Computed values

a single Nb atom adsorbed on monolayer MoSe2 was studied in r²SCAN+rVV10, where its distance to the closest Se atom at the energetically most favorable site equals 2.50 Å, its adatom height at the lowest-energy site, relative to the outermost atom of the clean surface equals 1.51 Å, its Bader charge at the lowest-energy site equals 0.92 e and its absolute Hirshfeld spin moment of the adatom at its most stable site equals 2.81 μB. Within r²SCAN+rVV10, a single Cr atom adsorbed on monolayer WSe2 is found to have a distance to the closest Se atom at the energetically most favorable site of 2.64 Å, an adatom height at the lowest-energy site, relative to the outermost atom of the clean surface of 1.81 Å, a Bader charge at the lowest-energy site of 0.47 e and an absolute Hirshfeld spin moment of the adatom at its most stable site of 4.99 μB.